DFT results

compound  theory  remark  ΔE_el for the reaction [eV]  Δ_rG at 200 °C, p_i = 1 bar for every gas [eV]  Δ_rG at 300 °C, p_i = 1 bar for every gas [eV]  Δ_rG at 400 °C, p_i = 1 bar for every gas [eV]
gas–solid reaction Co(CH2CHCH2)(CO)3(g) + 6 H2O(g) → Co(s) + 3 CO2(g) + 3 CO(g) + 17/2 H2(g), written per Co(CH2CHCH2)(CO)3 molecule  r2SCAN+rVV10//rev-vdW-DF2  this method missed its lab check, putting depositions too far uphill  5.76  -0.04  -0.91  -1.79